DFT-r2SCAN run on SiC in P63/mmc (remark: doubtful: it includes the strain energy of another functional's geometry) finished: energy difference ΔE with respect to the R3m phase = 862.0 meV per atom
LDA (VWN) run on MnReS4 in P2/m finished: calculated Eg = 0.0 eV
rev-vdW-DF2 run on Zn3GeO4 in R3m, +0.5% biaxial strain in the (0001) plane finished: volume per atom = 13 Å³ per atom
HSE06@PBE run on InBPSb in R3m finished: calculated Eg = 1.0 eV
PET-OMat-S (machine-learned potential) run on Rb6SbPTe8 in Amm2 finished: volume per atom = 45 Å³ per atom
DFT-r2SCAN run on Ga2HgSn in Cm finished: ΔEf = 0.1 eV atom⁻¹
DFT-PBEsol run on Fe2Co2PtAu3 in P4mm, in the Fe2Co2PtNi3 lattice finished: magnetic moment = 1.1 μB per atom
HSE06@PBE run on Mg3ZnCd2S3Se3 in Cm, under uniaxial strain of -1.5% in the [010] direction finished: calculated Eg = 2.6 eV